First-principles data

Formula; Symmetry; System; Theory; Remark; Result
Y3InO; P63/mmc; Se substituting for O, 1 in 6; DFT (LDA); -; density of states within about 0.4 eV of the Fermi level 0.852 states/eV per atom
LaTi2Rh2; I4/mmm; neutral Ti antisite on the La site (TiLa), calculated in a cell of 25 atoms; MGGAC; doubtful: a missing or small moment may come from starting with too little spin, or none; density of states within about 0.4 eV of the Fermi level 0.952 states/eV per atom
ScZn2Ga; P4/mmm; In incorporated on the Ga sublattice (InGa), sublattice concentration 1/8; GAM; -; density of states within about 0.4 eV of the Fermi level 0.562 states/eV per atom
CuAl5; P-3m1; Pb incorporated on the Al sublattice (PbAl) (site 3 of 3), sublattice concentration 1/20; DFT-r2SCAN; -; density of states within about 0.4 eV of the Fermi level 0.367 states/eV per atom
V4PS8; F-43m; -; BEEF-vdW; -; "density of states within about 0.4 eV of the Fermi level 0.670 states/eV per atom; spin polarisation near the Fermi level -1.38 %; largest spin moment on one atom 0.301 μB"
FeNi2B2; C2/m; -; DFT-PBEsol; -; "density of states within about 0.4 eV of the Fermi level 0.597 states/eV per atom; spin polarisation near the Fermi level -28.94 %; largest spin moment on one atom 1.702 μB; energy of mixing from Fe3B2 and Ni3B2 in the Immm structure 101.0 meV/atom"
VTe2; P-3m1; -; rVV10; -; "density of states within about 0.4 eV of the Fermi level 0.876 states/eV per atom; spin polarisation near the Fermi level 62.60 %; largest spin moment on one atom 1.358 μB"
Y8ZnAl2; P-1; Lu substituting for Y (next to 2 Al, 10 Y and 1 Zn), 1 in 24; r2SCAN+SOC; -; density of states within about 0.4 eV of the Fermi level 0.957 states/eV per atom